According to PBE, a neutral N vacancy (site 4 of 4) in ZnIn6GeN8 (P3m1, #156) (32-atom cell, from the pure elements) has a formation energy of 1.50 eV.
According to PBE+D3(BJ), a neutral Si vacancy in SiGe2N4 (P21/m, #11) (28-atom cell, from the pure elements) (remark: doubtful: it includes the strain energy of another functional's geometry) has a formation energy of 11.48 eV.
According to PBE, a neutral O vacancy (site 3 of 4) in CaGa4O7 (calcium gallium oxide) (C2/c, #15) (24-atom cell, from the pure elements) has a formation energy of 4.13 eV.
At the SevenNet-0 (machine-learned potential) level, a neutral Hf vacancy (next to 6 Te) in Hf2SeTe3 (P3m1) (24-atom cell, from the pure elements) (remark: doubtful: it includes the strain energy of another functional's geometry) shows a formation energy of 2.79 eV.